| Compound | System | Method | d(Cu–Si) of the new bond in the first product [angstrom] | Mayer bond order (MBO) of the newly formed Cu–Si bond in the first product | Hirshfeld atomic charge of copper in product 1 [e] |
|---|---|---|---|---|---|
| gas-phase silylation Cu(P(CH3)3)(acac) + Si2H6 → Cu(P(CH3)3)(SiH3) + SiH3OC(CH3)(CHC(CH3)(O)) | acac: acetylacetonate | ωB97X-D3(BJ) | 2.30 | 0.96 | 0.14 |